Simulation summary

Crystal & Space group & Case & Theory & Remark & Result \\
\hline
chromium solute at the Σ3[1$\bar{1}$0](111) symmetrical tilt grain boundary in body-centered cubic molybdenum & - & one solute per 0.69 nm² of boundary area & RPBE & only its sign in r2SCAN was checked against measurements & Rice-Wang strengthening energy per solute atom (positive = strengthening, negative = embrittling), solute in its most stable site on either fracture surface 0.52 eV \\
intermetallic TiAl & #123 & free-standing 2.31 nm thick (111) film, 10 atomic monolayers, 4-atom cell indexing & r2SCAN & not checked against measurements; magnetic here, unlike the bulk, perhaps spuriously & energy ΔE above the bulk crystalline phase (T = 0 K) 0.147 eV per atom; excess energy per unit nominal surface area at 0 K 1.69 J/m^2 \\
isolated (01$\bar{1}$1)-oriented La$_{2}$O$_{3}$ film with 6 cation layers, taken from the hexagonal P-3m1 structure & - & Miller indices referred to a 3.9 × 3.9 × 6.1 Å cell, under +2% biaxial strain, clean surfaces & r2SCAN+rVV10 & this method missed its lab check & interlayer relaxation between cation layers 1 and 2 relative to the bulk (numbered from the surface, averaged over both faces) -1.4 %; interlayer relaxation between cation layers 2 and 3 relative to the bulk (numbered from the surface, averaged over both faces) 0.6 %; interlayer relaxation between cation layers 3 and 4 relative to the bulk (numbered from the surface, averaged over both faces) -0.2 % \\
iridium oxide (IrO$_{2}$) & #136 & vacancy-assisted Hf migration, replacing iridium, with an iridium-site vacancy as its partner & optB86b-vdW on r2SCAN geometries & not checked against measurements; a structure wasn't relaxed in its final electronic state & binding energy of the solute–vacancy pair (positive values mean binding) 0.13 eV \\
zircon-type HfSiO$_{4}$ & - & N-on-O substitution paired with a H interstitial defect, charge +2, atom: N with 1 H at 1.03 Å, 1 O at 1.51 Å, 1 Si at 1.83 Å and 1 Hf at 2.20 Å, part of the defect & HSE06 ΔSCF on r2SCAN geometries & such values missed their lab check & N 1s core-level shift with respect to N_O in the -1 charge state 6.82 eV \\
β-Si$_{3}$N$_{4}$ & - & Re-on-Si substitution, charge +2, spin 1/2, about Cs symmetry, nucleus: N with 2 Si at 1.77 to 1.79 Å and 1 Re at 1.85 Å, 1.85 Å from the atom with the most spin & PBEsol on HSE06 geometries & - & a$_{iso}$(¹⁴N) -3.02 MHz; dipolar hyperfine coupling T of ¹⁴N (A∥ = A$_{iso}$ + 2T) 2.09 MHz; ¹⁴N NQCC 0.68 MHz; net unpaired spin inside the atomic Voronoi polyhedron 0.034 electrons \\
interstitial carbon at the coincidence boundary between IrAl(110) and the O-terminated (0001) surface of α-quartz SiO$_{2}$ & - & Γ = 1/1.27 atoms/nm², 10:6 interface supercell, twisted by 0°, SiO$_{2}$ lattice strained 1.4% and -0.6% & RPBE & not checked against measurements; an idealized interface, with no sites tried inside the SiO2; the partner has distorted & most negative segregation energy from an interstitial site in bulk IrAl (negative if segregation is favoured) -4.35 eV \\
an O vacancy with added 2 H near the interface of SiO2 on the polar faces of 4H-SiC & - & 0.7 Å into the amorphous SiO2 from interface 2, the C face, (000-1), of 4H-SiC against SiO2 & HSE06 & one site in one model; the passivant doesn't stay bonded at the defect; its depth differs with its charge & net spin moment, q = +1 1 μ_B; Hirshfeld spin on the main spin-bearing atom, Si, q = +1 0.62 μ_B \\
0°-aligned GaSe bilayer with one layer shifting laterally from AbbA BccB to AbbA CaaC registry & - & out-of-plane pressure of 1 GPa, stacking labeled bottom to top, anions in uppercase & optB86b-vdW & not checked against measurements & a (fixed at the monolayer value) 3.773 angstrom; change in the electrostatic potential step (top vacuum minus bottom vacuum) 66.0 mV; switchable P_2D (half the absolute change in vertical dipole per area) 0.292 pC/m; 2D stiffness coefficient C11 of a single layer 73.6 N/m; 2D stiffness coefficient C12 of a single layer 16.7 N/m \\
a-GaZnO (Ga:Zn = 5:1) & - & Ga atom (bonded to 4 O; 2.87 Å from the defect) at an O vacancy holding one H (charge -1; as H on metal; the missing O was bonded to 3 Ga; nearest metals Ga at 1.6 Å, Ga at 1.7 Å, Ga at 2.2 Å, Ga at 3.2 Å and Ga at 3.3 Å) & r2SCAN & not checked against measurements; a learned potential made the glass; metals trap two of the electrons; without the cell's charged background, about 0.2 eV higher per unit of positive charge; with the core hole its sign may differ & Ga 1s binding energy shift without final-state effects, relative to the Ga average in the defect-free film 0.09 eV; Ga 1s BE shift (initial state only, same atom, defective minus pristine) 0.05 eV \\
initially bare rutile GeO2(110), after replacing 0.9 O per nm² by S & - & reaction O(surface) + H2S(g) → S(surface) + H2O(g), cell area 1.07 nm² & r2SCAN+rVV10 & not checked against measurements; sensitive to the slab's thickness & average ΔE of reaction over the coverage range from zero to the present coverage -0.01 eV \\
amorphous mixed oxide of indium, gallium and zinc in the atomic proportions 3:2:1 & - & random atom, defect-free & HSE06 ΔSCF on r2SCAN geometries & not checked against measurements; a learned potential made the glass & O 1s BE shift vs. the defect-free film's O mean (average of 64 sites) -0.05 eV; O 1s core-level binding energy shift relative to the O average in the defect-free film (minimum over 64 sites) -0.93 eV; O 1s chemical shift with respect to the average O 1s binding energy in the defect-free film, highest of 64 sites 0.68 eV; 1σ of the O 1s CLS (N = 64 sites) 0.36 eV; ΔE$_{B}$(O 1s) averaged over the 16 sites with a first coordination shell of 2 In and 1 Ga, measured from the mean O value in the film without defects -0.07 eV; ΔE$_{B}$(O 1s) averaged over the 6 sites with a first coordination shell of 2 In and 2 Ga, measured from the mean O value in the film without defects 0.32 eV \\
6-layer WSe$_{2}$ in AbA BcB CaC BcB AbA BcB stacking & - & sites labeled bottom to top, uppercase for anions and lowercase for cations & rev-vdW-DF2 & not checked against measurements; sensitive to the choice of valence shells & perpendicular separation of neighbouring atomic planes across the gap between layers 1 and 2 from the bottom 3.183 angstrom; perpendicular separation of neighbouring atomic planes across the gap between layers 2 and 3 from the bottom 3.183 angstrom; perpendicular separation of neighbouring atomic planes across the gap between layers 3 and 4 from the bottom 3.184 angstrom; perpendicular separation of neighbouring atomic planes across the gap between layers 4 and 5 from the bottom 3.184 angstrom; perpendicular separation of neighbouring atomic planes across the gap between layers 5 and 6 from the bottom 3.184 angstrom \\
the reaction Si3H8* + F* → SiH3SiH2SiH2* + HF* on Si-terminated C54-TiSi2(111) precovered with 13.2 F per nm² & - & 1.36 nm² cell & rev-vdW-DF2 & this method missed its lab check on clean surfaces' barriers; the surface itself rearranges; the layer rearranges into a lower form than its reference; it may split as it lands; the layer has a lower arrangement that the search missed; the barrier may be too high, as the path starts above the reactants' lowest state; the search may have missed a lower arrangement of the layer; may include a further rebuilding of the surface; the layer is metastable & reaction barrier referenced to the separately adsorbed reactants 2.56 eV \\
surface reaction HI(ads) + Cl(ads) → HCl(ads) + I(ads) on Ru(0001) bearing 5.9 preadsorbed Cl per nm² & - & A = 1.02 nm² & rev-vdW-DF2 & not checked against measurements & ΔE$_{r}$ (each adsorbed species calculated separately) -0.52 eV \\
Al4Sb3As & P-43m & interstitial O, an ordered alloy, with the pure elements as reservoirs & r2SCAN+rVV10 with HSE06 band edges & a lower state may be missing; not checked against measurements & E$_{form}$ (E$_{F}$ at midgap) -2.26 eV; most stable charge state with the Fermi level at midgap -2 e \\
zinc-blende BN & - & Fe-on-B substitution, q = -2, S = 3/2, without phonon–carrier scattering, n$_{def}$ = 1×10²⁰ cm⁻³ & HSE06 (partly with r2SCAN force constants) + T-matrix and Boltzmann transport & the same calculation in r2SCAN missed its lab check on dopants that give free carriers; the defect's scattering is probably a little low; leaves out scattering by the defect's spin or reorientation; from a small supercell, whose images affect the defect strongly & 200 K lattice thermal conductivity 559 W/(m K); 400 K lattice thermal conductivity 296 W/(m K); 600 K lattice thermal conductivity 250 W/(m K) \\
amorphous mixed oxide of indium, gallium and zinc in the atomic proportions 4:1:1 & - & In atom (neighbours O at 2.07, 2.11, 2.18 and 2.21 Å; H at 1.98 Å; nearest metal In at 3.26 Å; 1.98 Å from the defect) at an O vacancy holding one H (charge -1; as H on metal; the missing O was bonded to 4 In; nearest metals In at 1.8 Å, In at 2.1 Å, In at 2.5 Å, In at 2.5 Å and Ga at 3.4 Å) & LAK ΔSCF on r2SCAN geometries & not checked against measurements; a learned potential made the glass; it may ionize in a larger cell; metals trap two of the electrons, and in HSE06 such forms are almost never as stable as charge +1; without the cell's charged background, about 0.2 eV higher per unit of positive charge & In 3d XPS binding energy shift vs. the mean over In atoms in the defect-free film 0.23 eV \\
aluminum nitride (AlN) & - & Be-on-Al substitution paired with a H interstitial defect, charge -1, spin 1/2, about Cs symmetry, nucleus: H with 3 Al at 1.94 to 2.05 Å and 3 N at 2.01 to 2.14 Å, part of the defect and with the most spin & HSE06 & this charge is never the stable one & ¹H isotropic hyperfine coupling constant 1105 MHz; electron–nuclear dipolar coupling A$_{dip}$ of ¹H (A∥ = A$_{iso}$ + 2A_dip) 1.81 MHz; net unpaired spin inside the atomic Voronoi polyhedron 0.528 electrons; l = 0 projected spin population in the atom's PAW sphere 0.289 electrons; site-projected net spin of p character (PAW sphere) 0.003 electrons \\
amorphous SiC:H with a hydrogen content of 42 at.% (simulation cell Si$_{40}$C$_{44}$H$_{60}$) & - & reaction Si-Si + H2S → Si-SH + H-Si of one molecule with one Si-Si bond, at a single typical bond 2.39 Å long, where the attacked atom has 1 Si–H, 2 Si–C and 1 Si–Si bonds and the leaving atom has 2 Si–C and 2 Si–Si, its back-bonds at 95°, 115° and 130° to the reacting bond & PBE0-D3(BJ) on r2SCAN+rVV10 geometries & the glass is a bond-switching model & computed band gap E$_{g}$ at Γ of the pristine host (no molecule present) 4.35 eV; computed reactant-state energy gap of the cell at the Gamma point (molecule alongside) 4.38 eV; computed supercell bandgap at the Γ point in the transition state 3.95 eV; computed HOMO–LUMO gap of the product cell at Γ 4.53 eV \\
bare monoclinic HfO2(001) & - & ordered monolayer of the carboxylic acid C7HF5O2 (R-COOH → RCOO* + H*, R = pentafluorophenyl, H* on a surface anion) & r2SCAN+rVV10 on rev-vdW-DF2 geometries & not checked against measurements; the surface may rebuild to a lower form; a small difference, which magnifies errors; at one density or more, includes a rearrangement of the surface; at one density or more, the reference surface relaxed to a lower form & reaction energy ΔE$_{r}$ per molecule inserted into the monolayer (from 1.90 to 2.53 molecules/nm², negative if downhill) -3.7 eV \\
zinc blende ZnO with Mn on 16.7% of the cation sites & - & stress-free, one quasi-random Zn40Mn8O48 cell & HSE06 on r2SCAN+rVV10 geometries & this method missed its lab check; an electronic state is unsure; a structure has almost no gap, so the k-mesh may be too coarse & computed E$_{gap}$ (counting any defect levels) 1.23 eV \\
ordered Hf$_{0.5}$Zr$_{0.5}$O$_{2}$ & #7 & Al-on-Zr substitution paired with an Al-on-Zr substitution, polar orthorhombic phase, Hf and Zr in alternate (001) planes, charge -1, spin 1/2, about C1 symmetry, nucleus: Zr with 7 O at 2.04 to 2.32 Å, 3.55 Å from the atom with the most spin & PBEsol on HSE06 geometries & this charge is never the stable one & ⁹¹Zr nuclear quadrupole coupling constant (NQCC) -20.3 MHz; net unpaired spin inside the atomic Voronoi polyhedron 0.003 electrons \\
near-interface arsenic dangling bond (backed by two gallium atoms and one aluminum atom) in a stack of Al$_{2}$O$_{3}$ on arsenic-terminated GaAs(001) & - & 1.0 Å into the GaAs from interface 2, the lower As-terminated (001) face of GaAs against Al2O3, total charge +1, reaction: among the atoms of As-H, a step that breaks As-H and forms As-H and As-As & HISS + transition-state theory with a kT/h prefactor & one path at one site in one model; a more direct path may be much lower; not checked against measurements & log10 of the ZPE-corrected forward rate constant in s⁻¹ at 125 °C -2.3; log10 of the ZPE-corrected forward rate constant in s⁻¹ at 400 °C 4.1 \\